tetragonal TaV6 (I4/mmm, No. 139), keeping the TaNb6 lattice by PET-MAD-S 1.6 (machine-learned potential) => bulk modulus B_0 64 GPa
FeNi4Cu2 (C2/m) by PET-OMat-S (machine-learned potential) => frequency of the lowest Γ-point optical mode (negative values denote imaginary frequencies) 120.3 1/cm